DFT results

compound; symmetry; case; functional; remark; result
3C-SiC; F-43m; K on Si's site, charge +1, 2 unpaired electrons, no free-carrier scattering, 1e20 defects/cm³; HSE06 (partly with r²SCAN force constants) + T-matrix and Boltzmann transport; "the same calculation in r2SCAN missed its lab check on dopants that give free carriers; leaves out scattering by the defect's spin or reorientation"; "mean phonon-defect scattering rate at 2 THz (mass perturbation only) 0.011 ns⁻¹; mean phonon-defect scattering rate at 3 THz (mass perturbation only) 0.060 ns⁻¹; mean phonon-defect scattering rate at 4 THz (mass perturbation only) 0.22 ns⁻¹; mean phonon-defect scattering rate at 6 THz (mass perturbation only) 1.9 ns⁻¹; mean phonon-defect scattering rate at 8 THz (mass perturbation only) 13 ns⁻¹; mean phonon-defect scattering rate at 12 THz (mass perturbation only) 18 ns⁻¹"
hexagonal GaN; -; B replacing Ga, with 1 × 10²⁰ cm⁻³ of charge-neutral defects; PBEsol (partly with r²SCAN force constants) + T-matrix and Boltzmann transport; "the same calculation in r2SCAN missed its lab check; from a small supercell, whose images affect the defect strongly"; "mean phonon-defect scattering rate at 1 THz (mass perturbation only) 0.033 ns⁻¹; mean phonon-defect scattering rate at 1.5 THz (mass perturbation only) 0.16 ns⁻¹; mean phonon-defect scattering rate at 2 THz (mass perturbation only) 0.49 ns⁻¹; mean phonon-defect scattering rate at 3 THz (mass perturbation only) 2.2 ns⁻¹; mean phonon-defect scattering rate at 4 THz (mass perturbation only) 7.4 ns⁻¹; mean phonon-defect scattering rate at 6 THz (mass perturbation only) 46 ns⁻¹"
wurtzite OZn; -; vanadium replacing Zn, q = +3, n_def = 1 × 10²⁰ cm⁻³, no scattering by free carriers; HSE06 (partly with r²SCAN force constants) + T-matrix and Boltzmann transport; "the same calculation in r2SCAN missed its lab check on dopants that give free carriers; the longest shear waves are probably too slow"; "mean phonon-defect scattering rate at 0.5 THz (mass perturbation only) 0.00053 ns⁻¹; mean phonon-defect scattering rate at 1 THz (mass perturbation only) 0.0079 ns⁻¹"
beta-N₄Si₃; -; As replacing Si, q = +1, n_def = 1 × 10²⁰ cm⁻³, no scattering by free carriers; HSE06 (partly with r²SCAN force constants) + T-matrix and Boltzmann transport; "the same calculation in r2SCAN missed its lab check on dopants that give free carriers; this method makes the pure crystal's conductivity far too high"; "mean phonon-defect scattering rate at 2 THz (mass perturbation only) 0.41 ns⁻¹; mean phonon-defect scattering rate at 3 THz (mass perturbation only) 3.3 ns⁻¹; mean phonon-defect scattering rate at 4 THz (mass perturbation only) 10 ns⁻¹; mean phonon-defect scattering rate at 6 THz (mass perturbation only) 94 ns⁻¹; mean phonon-defect scattering rate at 8 THz (mass perturbation only) 78 ns⁻¹; mean phonon-defect scattering rate at 12 THz (mass perturbation only) 52 ns⁻¹"
BN; F-43m; Hf on B's site, charge +1, no free-carrier scattering, 1e20 defects/cm³; r²SCAN + T-matrix and Boltzmann transport; this method missed its lab check on dopants that give free carriers; "mean phonon-defect scattering rate at 3 THz (mass perturbation only) 8.6 ns⁻¹; mean phonon-defect scattering rate at 4 THz (mass perturbation only) 71 ns⁻¹; mean phonon-defect scattering rate at 6 THz (mass perturbation only) 630 ns⁻¹; mean phonon-defect scattering rate at 8 THz (mass perturbation only) 110 ns⁻¹; mean phonon-defect scattering rate at 12 THz (mass perturbation only) 55 ns⁻¹; mean phonon-defect scattering rate at 16 THz (mass perturbation only) 54 ns⁻¹"
monoclinic Ga₂O₃; -; Sc replacing Ga, octahedral Ga site, neutral charge state, defect concentration 1 × 10²⁰ cm⁻³; HSE06 (partly with r²SCAN force constants) + T-matrix and Boltzmann transport; "the same calculation in r2SCAN missed its lab check; the longest shear waves are probably too slow"; mean phonon-defect scattering rate at 1 THz (mass perturbation only) 0.0097 ns⁻¹
zinc-blende GaAs; F-43m; Sn on As's site, charge -1, no free-carrier scattering, 1e20 defects/cm³; r²SCAN + T-matrix and Boltzmann transport; this method missed its lab check on dopants that give free carriers; "mean phonon-defect scattering rate at 0.5 THz (mass perturbation only) 0.0044 ns⁻¹; mean phonon-defect scattering rate at 1 THz (mass perturbation only) 0.091 ns⁻¹; mean phonon-defect scattering rate at 1.5 THz (mass perturbation only) 0.81 ns⁻¹; mean phonon-defect scattering rate at 2 THz (mass perturbation only) 6.7 ns⁻¹; mean phonon-defect scattering rate at 3 THz (mass perturbation only) 4.8 ns⁻¹; mean phonon-defect scattering rate at 4 THz (mass perturbation only) 2.5 ns⁻¹"
periclase (MgO); -; Ge replacing Mg, with 1 × 10²⁰ cm⁻³ of charge-neutral defects; HSE06 (partly with r²SCAN force constants) + T-matrix and Boltzmann transport; the same calculation in r2SCAN missed its lab check; "mean phonon-defect scattering rate at 2 THz (mass perturbation only) 0.46 ns⁻¹; mean phonon-defect scattering rate at 3 THz (mass perturbation only) 3.6 ns⁻¹; mean phonon-defect scattering rate at 4 THz (mass perturbation only) 24 ns⁻¹; mean phonon-defect scattering rate at 6 THz (mass perturbation only) 160 ns⁻¹; mean phonon-defect scattering rate at 8 THz (mass perturbation only) 34 ns⁻¹; mean phonon-defect scattering rate at 12 THz (mass perturbation only) 19 ns⁻¹"
α-Al₂O₃; -; Au replacing Al, defect charge -2, Au in a relaxed off-site position, scattering by free carriers excluded, 1e20 defects per cm³; PBEsol (partly with r²SCAN force constants) + T-matrix and Boltzmann transport; the same calculation in r2SCAN missed its lab check on dopants that give free carriers; "mean phonon-defect scattering rate at 2 THz (mass perturbation only) 6.2 ns⁻¹; mean phonon-defect scattering rate at 3 THz (mass perturbation only) 130 ns⁻¹; mean phonon-defect scattering rate at 4 THz (mass perturbation only) 460 ns⁻¹; mean phonon-defect scattering rate at 6 THz (mass perturbation only) 72 ns⁻¹; mean phonon-defect scattering rate at 8 THz (mass perturbation only) 66 ns⁻¹; mean phonon-defect scattering rate at 12 THz (mass perturbation only) 39 ns⁻¹"
wurtzite AlN; P6₃mc; Zn replacing Al, q = -1, n_def = 1 × 10²⁰ cm⁻³, no scattering by free carriers; r²SCAN + T-matrix and Boltzmann transport; this method missed its lab check on dopants that give free carriers; "mean phonon-defect scattering rate at 2 THz (mass perturbation only) 0.26 ns⁻¹; mean phonon-defect scattering rate at 3 THz (mass perturbation only) 1.7 ns⁻¹; mean phonon-defect scattering rate at 4 THz (mass perturbation only) 7.8 ns⁻¹; mean phonon-defect scattering rate at 6 THz (mass perturbation only) 120 ns⁻¹; mean phonon-defect scattering rate at 8 THz (mass perturbation only) 58 ns⁻¹; mean phonon-defect scattering rate at 12 THz (mass perturbation only) 50 ns⁻¹"
C; Fd-3m; Nb on C's site, charge +1, Nb relaxed off the site, no free-carrier scattering, 1e20 defects/cm³; r²SCAN + T-matrix and Boltzmann transport; this method missed its lab check on dopants that give free carriers; "mean phonon-defect scattering rate at 4 THz (mass perturbation only) 3.0 ns⁻¹; mean phonon-defect scattering rate at 6 THz (mass perturbation only) 35 ns⁻¹; mean phonon-defect scattering rate at 8 THz (mass perturbation only) 520 ns⁻¹; mean phonon-defect scattering rate at 12 THz (mass perturbation only) 150 ns⁻¹; mean phonon-defect scattering rate at 16 THz (mass perturbation only) 66 ns⁻¹; mean phonon-defect scattering rate at 24 THz (mass perturbation only) 76 ns⁻¹"
zinc-blende GaP; -; Si replacing Ga, q = +1, n_def = 1 × 10²⁰ cm⁻³, no scattering by free carriers; PBEsol (partly with r²SCAN force constants) + T-matrix and Boltzmann transport; the same calculation in r2SCAN missed its lab check on dopants that give free carriers; "mean phonon-defect scattering rate at 0.5 THz (mass perturbation only) 0.0039 ns⁻¹; mean phonon-defect scattering rate at 1 THz (mass perturbation only) 0.066 ns⁻¹; mean phonon-defect scattering rate at 1.5 THz (mass perturbation only) 0.39 ns⁻¹; mean phonon-defect scattering rate at 2 THz (mass perturbation only) 1.6 ns⁻¹; mean phonon-defect scattering rate at 3 THz (mass perturbation only) 20 ns⁻¹"